Simulation summary

Crystal  Space group  Method  Bulk resistivity at room temperature [micro-ohm cm]
SrAg2Ge2  I4/mmm  r2SCAN  12.8